SrCuS<sub>2</sub> (strontium copper sulfide) (Cmcm, orthorhombic), (001) facet, d<sub>slab</sub> = 9.0 Å
functional: r2SCAN
ionization potential: 4.9 eV

USbSe (P4/nmm), (100) surface, 4.1 Å film
functional: r2SCAN
ionization potential: 4.5 eV

Li<sub>2</sub>O (lithium oxide) (Fm-3m, cubic), (311) facet, d<sub>slab</sub> = 9.7 Å
functional: HISS
ionization potential: 5.6 eV

TiS<sub>2</sub> (titanium sulfide) (C2/m, monoclinic), atomically thin sheet, 3 monolayers
functional: HSE06+D3(BJ)
remark: doubtful: this k-mesh is coarse for a metal
ionization potential: 6.3 eV

NaMoO<sub>3</sub>F (P2<sub>1</sub>/m, monoclinic), (010) facet, d<sub>slab</sub> = 7.4 Å
functional: r2SCAN
ionization potential: 8.5 eV

ordered In<sub>0.5</sub>Sc<sub>0.5</sub>N (Pmc2<sub>1</sub>, orthorhombic), (010) facet, d<sub>slab</sub> = 12.2 Å
functional: PBEsol
ionization potential: 5.3 eV

W2SnS5Te (Cm), sheet, 2 layers
functional: MS-PBEl
remark: doubtful
ionization potential: 5.8 eV

GaAl<sub>2</sub>Te<sub>3</sub> (gallium aluminum telluride) (C2/m, monoclinic), atomically thin sheet, 2 monolayers
functional: TASK
ionization potential: 5.1 eV

YIrO<sub>4</sub> (yttrium iridium oxide) (P2<sub>1</sub>/c, monoclinic), (001) facet, d<sub>slab</sub> = 7.2 Å
functional: PBEsol
ionization potential: 4.9 eV

CsSnFBr<sub>2</sub> (P2<sub>1</sub>/m, monoclinic), (010) facet, d<sub>slab</sub> = 13.1 Å
functional: PBEsol
remark: doubtful: the cells may differ in a second way, such as a distortion that only some of them made, so their differences needn't come from the stated change
ionization potential: 5.3 eV

La<sub>2</sub>AgP<sub>2</sub>O (C2/m, monoclinic), (110) facet, d<sub>slab</sub> = 8.0 Å
functional: PBEsol
ionization potential: 3.2 eV

BaMgO<sub>2</sub> (barium magnesium oxide) (Pnma, orthorhombic), (010) facet, d<sub>slab</sub> = 5.2 Å
functional: r2SCAN
ionization potential: 3.9 eV

K<sub>4</sub>AgCl<sub>5</sub> (potassium silver chloride) (I4, tetragonal), (110) facet, d<sub>slab</sub> = 13.5 Å
functional: r2SCAN
ionization potential: 4.7 eV

SiS2, (010) film, about 12 Å thick
functional: r2SCAN
ionization potential: 6.9 eV

Rb2PdI6 (I4/m), (101) surface, 19.0 Å film
functional: PBEsol
ionization potential: 5.4 eV

Ag2Te2S (C2/m), (010) surface, 4.2 Å film
functional: HSE06
ionization potential: 5.7 eV

In3Ga2AsSb4 (Imm2), (100) surface, 4.4 Å film
functional: r²SCAN+D4
ionization potential: 4.9 eV

Tl<sub>2</sub>ReCl<sub>2</sub>Br<sub>4</sub> (C2/m, monoclinic), (001) facet, d<sub>slab</sub> = 11.8 Å
functional: r²SCAN+rVV10
remark: not the ground state
ionization potential: 6.1 eV

CaAg2S2 (P-3m1), (10-11) surface, 9.5 Å film
functional: r2SCAN
ionization potential: 4.9 eV

Cd₃SSeTe(101̄0) slab (P6₃mc, No. 186), film thickness 11.3 Å
functional: r2SCAN
ionization potential: 5.5 eV

Cd<sub>3</sub>Zn<sub>3</sub>S<sub>4</sub>Se<sub>2</sub> (C2, monoclinic), (100) facet, d<sub>slab</sub> = 6.0 Å
functional: HSE06
ionization potential: 6.5 eV

Ba-Au-Sn compound Ba<sub>2</sub>Au<sub>2</sub>Sn (Immm, orthorhombic), (100) facet, d<sub>slab</sub> = 4.8 Å
functional: LDA
ionization potential: 2.4 eV

BeZnS<sub>2</sub> (beryllium zinc sulfide) (Pmn2<sub>1</sub>, orthorhombic), (010) facet, d<sub>slab</sub> = 14.5 Å
functional: SCAN
ionization potential: 6.2 eV

GeAsSe (C2/m, monoclinic), atomically thin sheet, 5 monolayers
functional: optB86b-vdW
ionization potential: 4.8 eV

Bi<sub>2</sub>OSF<sub>2</sub> (Pmc2<sub>1</sub>, orthorhombic), (110) facet, d<sub>slab</sub> = 6.9 Å
functional: HSE06
ionization potential: 7.0 eV

Na-Ba-Hg-Bi compound NaBaHgBi (F-43m, cubic), (110) facet, d<sub>slab</sub> = 8.5 Å
functional: r²SCAN+SOC
ionization potential: 3.3 eV

Hf<sub>2</sub>TiSiC<sub>4</sub> (P3m1, trigonal), (11-20) facet, d<sub>slab</sub> = 8.5 Å
functional: HISS
ionization potential: 4.1 eV

NiCl<sub>2</sub> (nickel chloride) (P6<sub>3</sub>mc, hexagonal), atomically thin sheet, 2 monolayers
functional: HISS
ionization potential: 8.8 eV

LuVO<sub>3</sub> (lutetium vanadium oxide) (Pnma, orthorhombic), (100) facet, d<sub>slab</sub> = 5.5 Å
functional: HSEsol
remark: doubtful: this k-mesh is coarse for a metal
ionization potential: 4.9 eV

CdZn<sub>2</sub>SeTe<sub>2</sub> (I-4m2, tetragonal), (100) facet, d<sub>slab</sub> = 4.3 Å
functional: PBEsol
ionization potential: 5.2 eV

PtCaH₄, (001) surface slab, approximately 10 Å thick, indexed in the ordered unit cell, with F on the outermost H sites
functional: HSE12
ionization potential: 5.6 eV

BiSeI (P2<sub>1</sub>/m, monoclinic), atomically thin sheet, 3 monolayers
functional: LAK
ionization potential: 6.2 eV
experiment: BiSeI (Pnma): ionisation energy 6.3 eV (approximate, BiOI contamination on sample surface)